With HSE06 on r²SCAN geometries, we obtain for an O atom (bonded to 2 In and 2 Zn at 2.02 to 2.39 Å) in amorphous InGaZnO_x (In/Ga/Zn molar ratio 3/1/2) (pristine, quenched model 5) (remark: such values missed their lab check; a learned potential made the glass) a quadrupole coupling C_Q of ¹⁷O of 4.54 MHz. With r²SCAN with HSE06 band edges, we obtain for interstitial Na (Na_{i}) in cubic calcium difluoride [Fm-3m] (chemical potentials referenced to the elemental phases) (remark: a lower state may be missing; not checked against measurements) a formation energy with Fermi level in mid gap of -0.99 eV and a most stable charge with Fermi level in mid gap of 1 e. With PBEsol ΔSCF on r²SCAN+rVV10 geometries, we obtain for an S atom (bonded to 2 C) of intact adsorbed thiophene on clean (0001) face of Al2O3 in the alpha phase (areal coverage of 0.73 per square nanometer) (remark: its lab check passed, but had no case like this) a core-level S 2p3/2 binding energy (from the vacuum level of the adsorbate-free surface, calibrated to one measured line) of 169.95 eV. With PBEsol ΔSCF on r²SCAN+rVV10 geometries, we obtain for a C atom (in a molecule with no bond to the surface; bonded to H and 3 F) of intact adsorbed CHF3 on bare a-InGaZnO4 surface (areal coverage of 0.86 per square nanometer) (remark: its lab check passed, but had no case like this; one small patch, and a learned potential made the glass; less sure, as electrons probably drifted into a level that the hole pulls down) a core-level C 1s binding energy (from the vacuum level of the adsorbate-free surface, calibrated to one measured line) of 297.96 eV. Calculations on a surface O atom (bonded to 2 Si, and to La of the adsorbate; 1.7 Å below the adsorbate-free surface's top heavy atom) beside the adsorbed product of the step La-O-H* + Hf(NMe2)4 → La-O-Hf(NMe2)3* + HNMe2 (earlier: LaCp3 binds at O-H and loses Cp as CpH, then H2O replaces the grafted group's Cp with OH, releasing CpH (twice)) on hydroxylated α-cristobalite SiO2(101) (single silanols, 4.9 OH/nm²) (areal coverage of 0.61 per square nanometer) with HSE06 ΔSCF on r²SCAN+rVV10 geometries (remark: its lab check passed, but had no case like this; the product may have lower forms) yield a core-level O 1s binding energy (from the vacuum level of the adsorbate-free surface, calibrated to one measured line) of 538.15 eV and a core-level O 1s binding-energy shift (relative to the substrate's own line) of 0.19 eV. With DFT (r2SCAN), we obtain for an O atom (bonded to 1 In and 2 Ga at 1.87 to 2.07 Å) in amorphous oxide of In and Ga in the atomic ratio 1:1 (pristine, quenched model 3) (remark: such values missed their lab check; a learned potential made the glass) a quadrupole coupling C_Q of ¹⁷O of 5.07 MHz and a field-gradient asymmetry η of 0.38. Calculations on Al(acac)Cl2* → AlCl2* + acac* on the Al/Ni-terminated NiAl(110) surface (acac: acetylacetonate) with harmonic transition-state theory on optB88-vdW//rev-vdW-DF2 (remark: the same calculation in rev-vdW-DF2 missed its lab check on barriers) yield a log10 of the forward rate constant in s⁻¹ (200 °C) of 5.9, a log10 of the forward rate constant in s⁻¹ (300 °C) of 7.3, a log10 of the forward rate constant in s⁻¹ (400 °C) of 8.2, a log10 of the backward rate constant in s⁻¹ (300 °C, per site at unit coverages) of 10.7 and a log10 of the reaction probability per collision from the gas (300 °C) of -1.1. With hybrid DFT (HSE06), we obtain for substitutional O (O_{Ge}) in diamond-cubic germanium a distance from the O atom to its nearest neighbour, Ge (charge 0) of 1.88 Å, a displacement of the O atom from the lattice site (charge 0) of 0.67 Å, a distance from the O atom to its nearest neighbour, Ge (charge -1) of 1.84 Å, a displacement of the O atom from the lattice site (charge -1) of 1.02 Å, a distance from the O atom to its nearest neighbour, Ge (charge -2) of 1.82 Å and a displacement of the O atom from the lattice site (charge -2) of 1.36 Å. With DFT (r2SCAN), we obtain for an added Al atom in a-SiO2 (q = 0, ensemble mean over amorphous models, lowest-energy site in each) (remark: not checked against measurements; a learned potential made the glass) a solution energy (against bulk Al) of 1.53 eV and a solution energy (against a free Al atom) of -2.06 eV. Calculations on the etch step (*Si)2(*SiCl)SiCl → the surface without it + SiCl2(g) (SiCl2 leaving, with its neighbour's Cl; biaxially strained by -2%) on Si(100)-(2×1), with one Cl on each dimer atom (1.14 nm² cell) with RPBE//r²SCAN+rVV10 (remark: not checked against measurements; for the first to leave a perfect terrace; the product is barely a minimum) yield a reaction energy (to the adsorbed products, before desorption) of 3.68 eV. With r²SCAN ΔSCF on r²SCAN+rVV10 geometries, we obtain for a C atom (in C6H13S; bonded to 2 H, C and S) of reacted HexSH (split into C6H13S (on Ru) and H (on Ru)) on clean Ru(0001) (areal coverage of 0.99 per square nanometer) (remark: its lab check passed, but had no case like this; other products may be lower) a core-level C 1s binding energy (from the Fermi level, calibrated to one measured line) of 284.87 eV. With hybrid DFT (HSE06), we obtain for Mg incorporated on the Si sublattice (Mg_{Si}) in 4H-carborundum (4H polytype, charge +1, spin 3/2, on the quasi-cubic site of Si, about C3v symmetry, nucleus: Si with 4 C at 1.86 to 1.90 Å, 1.86 Å from the atom with the most spin, mean of 6 alike) (remark: the isotropic part lacks core polarization) an isotropic ²⁹Si hyperfine coupling a of 8.20 MHz and an axial ²⁹Si hyperfine coupling b (A∥ = a + 2b) of -0.33 MHz. With ωB97X-D3(BJ), we obtain for gaseous NbF5(PH3) (name: pentafluoro(phosphine)niobium) a Hirshfeld charge on the Nb atom of 1.00 e, a least positive Hirshfeld charge on one F atom of -0.26 e, a most positive Hirshfeld charge on one F atom of -0.22 e and a Hirshfeld charge on the phosphine ligand of 0.27 e. With scalar-relativistic r²SCAN, we obtain for an isolated pair of neutral H and Si atoms (lowest electronic state found, spin-unrestricted) an expectation value of S² (0.25 Å apart) of 3.75, an expectation value of S² (0.3 Å apart) of 3.75, an expectation value of S² (0.35 Å apart) of 3.75, an expectation value of S² (0.4 Å apart) of 3.75, an expectation value of S² (0.45 Å apart) of 3.75 and an expectation value of S² (0.5 Å apart) of 3.75. Calculations on MoCl5 adsorbed on a full inhibitor layer of benzotriazole (bound by benzotriazole → C6H4N3* + ½ H2; 5.0 per nm²) on pristine TiN(100) (slab cell with a surface area of 1.78 nm²) with transition-state theory on r²SCAN+rVV10 (remark: not checked against measurements; its electronic state is in doubt; the adsorbed precursor is ionized, so this holds only at about one per cell; with estimated vibrations) yield a Arrhenius activation energy of molecular desorption (400 °C) of 1.10 eV, a log10 of the prefactor of molecular desorption in s⁻¹ (400 °C) of 16.8, a log10 of the rate constant of molecular desorption in s⁻¹ (250 °C) of 6.2, a log10 of the rate constant of molecular desorption in s⁻¹ (400 °C) of 8.6 and a log10 of the rate constant of molecular desorption in s⁻¹ (550 °C) of 10.1. With rev-vdW-DF2, we obtain for dissociation of adsorbed SiClF into adsorbed SiCl and an adsorbed F atom on Si-terminated MnP-type RhSi(011) (axes b < a < c) a F-Si distance in the transition state (breaking bond) of 2.20 Å, a magnitude of the transition state's imaginary frequency (rigid slab) of 112 cm-1, a net Bader charge on the adsorbate in the transition state of -0.11 e and a zero-point correction to the forward barrier of -0.03 eV. Calculations on cleavage of hydrogen from surface-bound CH2NH, with CHNH and H both staying adsorbed, on TaSi2(10-12) terminated by silicon with optB88-vdW//rev-vdW-DF2 (remark: the same calculation in rev-vdW-DF2 missed its lab check; the surface itself rearranges) yield an activation barrier from the adsorbed reactant of 0.96 eV. Calculations on isolated hydrogen adatom on an unsupported phosphorene monolayer with rev-vdW-DF2 (remark: not checked against measurements) yield a formation energy when neutral (from H2 gas) of 0.90 eV. With ωB97M-V//ωB97X-D3(BJ), we obtain for gaseous MoCl4(NEt2)⁻ (anion of: tetrachloro(diethylamido)molybdenum) a ground-state spin multiplicity of 3. With DFT (PBEsol), we obtain for Ti on Al's site in L12 Al3Sc [Pm-3m] (remark: not checked against measurements) a relaxation volume of 5.2 Å³, a local moment on the solute of 0.0 μB, a change in the total moment from the defect of 0.0 μB, a slope of the formation energy with tensile biaxial strain in the (001) plane (minimum over orientations) of -62 meV/%, a slope of the formation energy with tensile biaxial strain in the (001) plane (maximum over orientations) of -18 meV/% and a slope of the formation energy with tensile strain under uniaxial stress along [100] (minimum over orientations) of -43 meV/%. With PBE0-D3(BJ)/SMD//B3LYP-D4, we obtain for the H3O⁺-assisted cleavage of the Si–N bond of Si(NH2)3-NHSiF3 (a Si3N4 model cluster) by HF in water (reactants plus 3 explicit H2O, preformed etchant complex conc. 1 M, associative mechanism) (remark: this method missed its lab check; probably overstates the barrier, as another protonated group would leave first; ωB97M-V's Si-N barriers are far below those from measured etch rates) a Gibbs energy barrier at 25 °C (largest rise from the reactants or any minimum reached first) of 79.5 kJ/mol and a log10 of the Eyring rate per bond in s⁻¹ (25 °C, 1 mol/L of preassociated etchant) of -1.1. Calculations on interstitial Cr inside the layer in free-standing monolayer 2H-MoSe2 with dielectric-dependent range-separated hybrid r²SCAN (remark: the same atoms are lower as another defect; such values missed their lab check) yield a transition level above valence band (+2/+1) of 0.18 eV, a transition level below conduction band (+2/+1) of 2.25 eV, a transition level relative to the vacuum level (+2/+1) of -5.80 eV, a transition level above valence band (+1/0) of 1.07 eV, a transition level below conduction band (+1/0) of 1.37 eV and a transition level relative to the vacuum level (+1/0) of -4.92 eV. Calculations on ScCl2 adsorbed on the ScSi (010) face terminated by scandium and silicon (c axis shortest, b axis longest) with r²SCAN+rVV10//rev-vdW-DF2 (remark: the same calculation in rev-vdW-DF2 missed its lab check) yield a formation energy (against Sc(s), HCl(g) and H2(g)) of -5.52 eV. With a collision-limit estimate on PBE0-D3(BJ) with Lindemann falloff, we obtain for the gas-phase reaction Ir(C2H4)2Cp → Ir(C2H4)2 + Cp (remark: not checked against measurements) a log10 of an upper bound on the rate constant in s⁻¹ (300 °C, in 100 Pa of N2) of -12.2.